Calculated properties

Crystal & Case & Method & Remark & Result \\
\hline
elementary step CH$_3$CH(CH$_3$)CH$_2$CH(CH$_3$)CH$_3$* + * → CH$_3$CH(CH$_3$)CH$_2$C(CH$_3$)CH$_3$* + H* on Ru(10-11) & - & rev-vdW-DF2 & - & breaking C-H bond distance at the TS 1.54 angstrom; magnitude of the TS imaginary frequency with the slab atoms held fixed 927 cm^-1; Q$_{ads}$^TS (Bader, net) -0.12 e; ZPVE correction to the forward barrier height -0.17 eV \\
HCOOH(ads) → COOH(ads) + H(ads) on Ir(111) at a F precoverage of 11.6 nm⁻² & 1.03 nm² cell & rev-vdW-DF2 & - & breaking C-H bond distance at the TS 1.20 angstrom; magnitude of the TS imaginary frequency with the slab atoms held fixed 73 cm^-1; Q$_{ads}$^TS (Bader, net) 0.21 e; ZPVE correction to the forward barrier height -0.07 eV \\
CH$_2$CH(CH$_2$)O* + O* → CH$_2$CH(CH)O* + OH* step on the (111) surface of Mo & - & rev-vdW-DF2 & - & breaking C-H bond distance at the TS 1.57 angstrom; r(H···O) of the newly forming bond in the transition structure 1.20 angstrom; magnitude of the TS imaginary frequency with the slab atoms held fixed 1320 cm^-1; Q$_{ads}$^TS (Bader, net) -2.19 e; ZPVE correction to the forward barrier height -0.16 eV \\
the reaction Rh(cod)(Cp)* + O* → Rh(cyclo[CH2CH2CHCHCH2CHCHCH])(Cp)* + OH* on Rh(111) & cod: 1,5-cyclooctadiene & rev-vdW-DF2 & DFT didn't follow the whole path & breaking C-H bond distance at the TS 1.50 angstrom; r(H···O) of the newly forming bond in the transition structure 1.13 angstrom; magnitude of the TS imaginary frequency with the slab atoms held fixed 836 cm^-1; Q$_{ads}$^TS (Bader, net) -0.53 e; ZPVE correction to the forward barrier height -0.20 eV \\